With optB88-vdW//rev-vdW-DF2, we obtain for AlCl/Mo(110) (remark: the same calculation in rev-vdW-DF2 missed its lab check; some starts fell apart, so it may be short-lived) an adsorbate binding energy (negative = attractive) of -2.66 eV and a formation energy referenced to solid Al and gas-phase HCl and H<sub>2</sub> of -2.46 eV.
With optB88-vdW//rev-vdW-DF2, we obtain for AlHI<sub>2</sub> on the Al/Sc-terminated (111) surface of Al<sub>3</sub>Sc (remark: the same calculation in rev-vdW-DF2 missed its lab check; some starts fell apart, so it may be short-lived) an adsorbate binding energy (negative = attractive) of -2.23 eV and a formation energy referenced to solid Al and gas-phase HI and H<sub>2</sub> of -3.86 eV.
Calculations on AlMe2Cl adsorbed on bare TiC(100) (coverage 0.82 per nm², intact) with vdW-DF2 (remark: the same calculation in r2SCAN+rVV10 missed its lab check; counts from the monomer, though the vapour can be largely dimers) yield an electronic adsorption energy ΔE<sub>ads</sub>, exothermic negative of -1.33 eV.
With rev-vdW-DF2, we obtain for SiI<sub>4</sub> on H-covered Ru(0001) (θ_H = 1 ML, fcc hollows) (non-dissociative adsorption, θ = 0.99 nm⁻²) (remark: not checked against measurements; at best metastable, as a reacted form is lower in r2SCAN+rVV10) an electronic adsorption energy ΔE<sub>ads</sub>, exothermic negative of -0.56 eV.
With r²SCAN+rVV10, we obtain for AlMe3 adsorbed on GaN(0001), with H on three in four of the top Ga atoms (non-dissociative adsorption, θ = 0.95 nm⁻²) (remark: not checked against measurements; the slab has an unscreened polarization field; counts from the monomer, though the vapour can be largely dimers; a bond of the surface opens) an electronic adsorption energy ΔE<sub>ads</sub>, exothermic negative of -1.73 eV.
With HSE06-D3//r²SCAN+rVV10, we obtain for SiCl<sub>4</sub> on the clean bixbyite In<sub>2</sub>O<sub>3</sub>(111) surface (non-dissociative adsorption, θ = 0.56 nm⁻²) (remark: not checked against measurements; at best metastable, as a reacted form is lower in r2SCAN+rVV10) an electronic adsorption energy ΔE<sub>ads</sub>, exothermic negative of -0.84 eV.
With rev-vdW-DF2//r²SCAN+rVV10, we obtain for H adsorption on bare β-Si<sub>3</sub>N<sub>4</sub>(10-10) (adsorbate loading of 0.76 per nm²) (remark: not checked against measurements) an electronic adsorption energy ΔE<sub>ads</sub>, exothermic negative of -3.92 eV and an adsorption energy per half H<sub>2</sub> molecule consumed, free H<sub>2</sub> as reference of -1.49 eV.
With HSE06-D3//r²SCAN+rVV10, we obtain for CH<sub>4</sub> adsorbed on H-terminated Si(111), with one H on each top Si atom (non-dissociative adsorption, θ = 0.87 nm⁻²) (remark: not checked against measurements) an electronic adsorption energy ΔE<sub>ads</sub>, exothermic negative of -0.12 eV.
With optB88-vdW//rev-vdW-DF2, we obtain for MoBr<sub>4</sub> adsorbed on the Si-terminated (112) surface of tetragonal MoSi<sub>2</sub> (remark: the same calculation in rev-vdW-DF2 missed its lab check) an adsorbate binding energy (negative = attractive) of -2.96 eV and a formation energy referenced to solid Mo and gas-phase HBr and H<sub>2</sub> of -4.13 eV.
With HSE06-D3//r²SCAN+rVV10, we obtain for Zr(NEtMe)4 adsorbed on 4H-SiC(0001), with one OH on each top Si atom (non-dissociative adsorption, θ = 0.56 nm⁻²) (remark: not checked against measurements; an idealized termination) an electronic adsorption energy ΔE<sub>ads</sub>, exothermic negative of -0.82 eV.
With RPBE//rev-vdW-DF2, we obtain for AlH3(N(CH3)3) adsorbed on Cu(111) (remark: the same calculation in rev-vdW-DF2 missed its lab check) an adsorbate binding energy (negative = attractive) of -0.54 eV and an energy of formation from Al(s), CH<sub>4</sub>(g), NH<sub>3</sub>(g) and H<sub>2</sub>(g) of 2.83 eV.
With r²SCAN+rVV10, we obtain for SiH<sub>2</sub>Cl<sub>2</sub> on clean Al(111) (non-dissociative adsorption, θ = 0.91 nm⁻²) (remark: this method missed its lab check; partly dissociated, with a bond stretched by over 18%; at best metastable, as a reacted form is lower in r2SCAN+rVV10) an electronic adsorption energy ΔE<sub>ads</sub>, exothermic negative of -0.71 eV.